Simulation summary

Formula, Symmetry, System, Theory, Result
NbSF2, P4/mmm, -, DFT (PBEsol), a-axis length 4.052 Å; lattice constant c 4.677 Å
Si6Ta2W, No. 21, -, r2SCAN meta-GGA, a-axis length 4.711 Å; lattice constant b 8.245 Å; lattice constant c 6.519 Å
CNTaW, No. 25, "niobium on the tantalum site (Nb_Ta), 12.5% Nb", r2SCAN meta-GGA, a-axis length 2.860 Å; lattice constant b 2.946 Å; lattice constant c 5.082 Å; average distance from the dopant site to its 6 nearest neighbors 2.244 Å; relative change in mean atomic volume 0.013 %
Ge, No. 206, "antimony substitutional (Sb_Ge), 3.12% Sb", DFT (PBEsol), a-axis length 6.989 Å; average distance from the dopant site to its 4 nearest neighbors 2.686 Å; relative change in mean atomic volume 1.735 %